First-principles data

Q: What does DFT (r2SCAN) give for Ti6Fe5Ir [Cmmm, orthorhombic]?
A: The mean Bader charge (Ti) is 1.30 e, the mean Bader charge (Fe) is -1.13 e and the mean Bader charge (Ir) is -2.20 e.

Task: estimate the DFT (r2SCAN) result for Sc2Mg3Co2 [Cmmm, orthorhombic].
Answer: magnetic moment 0.00 μB/atom

Task: estimate the r2SCAN+rVV10 shifted to the HSE06 gap result for C7H5N5O3 [Pnma].
Answer: refractive index at long wavelengths 2.01, electronic permittivity 4.02, refractive index at 589 nm 2.35, birefringence at long wavelengths 0.904, birefringence at 589 nm 1.554 and onset of direct absorption at 1 per μm 2.45 eV

Task: estimate the DFT (r2SCAN) result for Ba4Ag3Te [Pm, monoclinic] (remark: metallic, and in good metals electrons carry most of the heat).
Answer: bulk over shear modulus 2.31, longitudinal sound speed 2.60 km/s, transverse sound speed 1.36 km/s, mean sound speed 1.52 km/s, Debye temperature 135 K and minimum lattice thermal conductivity 0.26 W/(m K)